DFT results

Compound	Space group	Case	Method	Remark	Result
AlZn2O2N	Cmc2_1	O vacancy	r²SCAN with HSE06 band edges	further charges may be stable	PL FWHM (300 K, electron capture, initial charge +2) 0.56 eV
Ag2TeS3	Cc	S-site Cl, 4a position with (x, y, z) = (0.26, 0.46, 0.68)	r²SCAN with HSE06 band edges	-	PL FWHM (300 K, electron capture, initial charge +1) 0.42 eV